Computed values

We ran r2SCAN+SOC + Boltzmann transport on B19 AuCd in Pmma, orthorhombic (remark: the same calculation in r2SCAN missed its lab check) and found that its a-axis phonon-limited resistivity at 673 K is 19.1 uOhm cm, its phonon-limited electrical resistivity along b at 673 K is 23.7 uOhm cm, its c-axis phonon-limited resistivity at 673 K is 23.2 uOhm cm and its ρph,avg at 673 K (average over directions) is 21.8 uOhm cm.
When D022 tantalum trialuminide (D0₂₂ phase) is calculated with PBEsol + Boltzmann transport (remark: the same calculation in r2SCAN missed its lab check), the a-axis phonon-limited resistivity at 673 K is 52.2 uOhm cm, the c-axis phonon-limited resistivity at 673 K is 42.9 uOhm cm and the ρph,avg at 673 K (average over directions) is 48.7 uOhm cm.
When L10 TiGa is calculated with PBEsol + Boltzmann transport (remark: the same calculation in r2SCAN missed its lab check), the a-axis phonon-limited resistivity at 673 K is 29.9 uOhm cm, the c-axis phonon-limited resistivity at 673 K is 65.9 uOhm cm and the ρph,avg at 673 K (average over directions) is 36.6 uOhm cm.
When SrCu2Ga in R-3m, rhombohedral is calculated with r2SCAN+SOC + Boltzmann transport (remark: the same calculation in r2SCAN missed its lab check), the a-axis phonon-limited resistivity at 673 K is 21.9 uOhm cm, the c-axis phonon-limited resistivity at 673 K is 202 uOhm cm and the ρph,avg at 673 K (average over directions) is 31.2 uOhm cm.
When B19 WIr in Pmma is calculated with PBEsol + Boltzmann transport (remark: the same calculation in r2SCAN missed its lab check), the a-axis phonon-limited resistivity at 673 K is 23.0 uOhm cm, the phonon-limited electrical resistivity along b at 673 K is 22.9 uOhm cm, the c-axis phonon-limited resistivity at 673 K is 24.5 uOhm cm and the ρph,avg at 673 K (average over directions) is 23.4 uOhm cm.
We ran r2SCAN + Boltzmann transport on β-MoB in Cmcm (remark: this method missed its lab check) and found that its a-axis phonon-limited resistivity at 673 K is 41.5 uOhm cm, its phonon-limited electrical resistivity along b at 673 K is 32.4 uOhm cm, its c-axis phonon-limited resistivity at 673 K is 27.1 uOhm cm and its ρph,avg at 673 K (average over directions) is 32.6 uOhm cm.
We ran PBEsol + Boltzmann transport on HfCo2Si2 in I4/mmm, tetragonal (remark: the same calculation in r2SCAN missed its lab check) and found that its a-axis phonon-limited resistivity at 673 K is 47.0 uOhm cm, its c-axis phonon-limited resistivity at 673 K is 19.2 uOhm cm and its ρph,avg at 673 K (average over directions) is 31.7 uOhm cm.
We ran PBEsol + Boltzmann transport on Ta3AlC2 MAX phase (remark: the same calculation in r2SCAN missed its lab check) and found that its a-axis phonon-limited resistivity at 673 K is 59.9 uOhm cm, its c-axis phonon-limited resistivity at 673 K is 90.2 uOhm cm and its ρph,avg at 673 K (average over directions) is 67.5 uOhm cm.